DFT results

With transition-state theory on HSE06-D3(BJ)//r2SCAN+rVV10, we obtain for B2H6 adsorbed on a-SiO2 with an OH site density of 4.1 sites/nm² (1.45 nm² cell) (remark: not checked against measurements; one patch of a glass that a learned potential made; the slab has a lower form) an Arrhenius activation energy for molecular desorption (250 °C) of 0.34 eV, a decadic logarithm of the molecular desorption rate constant in s⁻¹ at 150 °C of 10.5, a decadic logarithm of the molecular desorption rate constant in s⁻¹ at 250 °C of 11.3, a decadic logarithm of the molecular desorption rate constant in s⁻¹ at 350 °C of 11.8 and a decadic logarithm of the molecular desorption rate constant in s⁻¹ at 450 °C of 12.2.